DFT results

The (11-20) surface plane of rhombohedral cadmium zinc telluride (CdZnTe2) [R3m, rhombohedral] (6.6 Å slab) was studied in HSE06@PBE, where its ionization energy equals 5.67 eV.
The (11-20) surface of In3Ga2PAs4 [R3m] (8.4 Å film) was studied in DFT (PBE), where its ionization energy equals 4.99 eV.
The (001) surface plane of tetragonal TiGeO4 [I41/a, tetragonal] (7.7 Å slab) was studied in DFT (PBEsol), where its ionization energy equals 7.66 eV.
The (11-20) surface plane of rhombohedral cesium cadmium arsenide (CsCd4As3) [R-3m, rhombohedral] (4.5 Å slab) was studied in r2SCAN meta-GGA, where its ionization energy equals 3.83 eV.
The (001) surface plane of tetragonal Li4NH [I41/a, tetragonal] (7.4 Å slab) was studied in LAK, where its ionization energy equals 2.47 eV.
Within DFT-LDA, Cl-site Br in a sheet of cadmium chloride (CdCl2) (1 out of 24) is found to have an ionization energy of 7.99 eV.
The (100) surface plane of monoclinic Ge2Si [C2/m, monoclinic] (6.0 Å film with H-terminated surfaces) was studied in HSE06@PBE, where its ionization energy equals 4.95 eV.
A neutral Se-on-Cd antisite (site 2 of 2) in a sheet of Cd2AsPSe6 (30-atom cell) was studied in HSE06@PBE (remark: doubtful), where its ionization energy equals 6.11 eV.
A neutral Se vacancy in a sheet of WSSe (36-atom host supercell) was studied in r2SCAN+D3(BJ)-ATM (remark: doubtful), where its ionization energy equals 5.31 eV.
Within PBE+D3(BJ), the (100) surface plane of beta-Ga2O3 [C2/m, monoclinic] (6.0 Å slab) is found to have an ionization energy of 7.17 eV.
Within DFT-LDA, the (110) surface plane of tetragonal yttrium scandium indium nitride (YScInN3) [I4mm, tetragonal] (7.0 Å slab) is found to have an ionization energy of 4.08 eV.
Within WC, the (001) surface plane of rutile HfO2 (6.4 Å slab) is found to have an ionization energy of 6.46 eV.